## SnPb4S5 (110) (space group C2/m), 7.8 Å thick
mBEEF results
remark: doubtful: it includes the strain energy of another functional's geometry
surface energy: 0.27 J m⁻²

## AlGaSb2 (100) (space group Pmn21), 13.0 Å thick
LAK results
remark: doubtful: it includes the strain energy of another functional's geometry
surface energy: 0.55 J m⁻²

## YAu2Al2 (space group I4/mmm), (100) surface, 4.1 Å film
MACE-MPA-0 (machine-learned potential) results
surface energy: 1.16 J m⁻²

## CuPd3Pt2 (101) (space group P4/mmm), 10.7 Å thick
EAM (force field) results
surface energy: 2.08 J m⁻²

## K2MnH6 (space group Fm-3m), (110) surface, 8.6 Å film
GGA-PBEsol results
surface energy: 0.20 J m⁻²

## Pt2YCa (010) (space group Amm2), 9.6 Å thick
PET-OMAD-S (machine-learned potential) results
surface energy: 1.21 J m⁻²

## Ga2Ag2Mg2Ba (10-11) (space group R-3m), 7.8 Å thick
r²SCAN results
surface energy: 0.96 J m⁻²

## Al3Ti4 (0001) (space group P63/m), 6.7 Å thick
r²SCAN results
surface energy: 1.90 J m⁻²